The reaction Al-O + H2 → Al-H + H-O of one molecule with one Al-O bond in amorphous Zr2Al2O7 (at one 1.81 Å bond picked for a low product, with the attacked Al bonded to 5 O, and the leaving O to 2 Al and 1 Zr at angles of 104° and 136° to the bond, before the molecule comes) was studied in r2SCAN+rVV10 (remark: a learned potential made the glass), where its Bader charge of the attacked Al equals 2.50 e and its Bader charge of the leaving O equals -1.57 e.
The reaction Al-O + H2 → Al-H + H-O of one molecule with one Al-O bond in a-LaAlO3 (product, representative 1.81 Å bond, attacked Al with 5 O neighbours, leaving O with 2 Al + 1 La neighbours at 114° and 125° to the bond) was studied in r2SCAN+rVV10 (remark: a learned potential made the glass; other bonds change too; the attacked bond doesn't fully break), where its Bader charge of the attacked Al equals 2.50 e, its Bader charge of the leaving O equals -1.55 e, its Bader charge of the molecule's attacking H equals -0.69 e and its Bader charge of the transferred H equals 0.63 e.